- HI adsorbed on Ru(0001) precovered with 0.6 cymene per nm², 1.59 nm² cell, cymene: p-cymene: rev-vdW-DF2 (remark: an adsorbed state may be short-lived) shortest bond from adsorbate I to surface Ru 2.69 Å, I-H bond length within the adsorbate 1.73 Å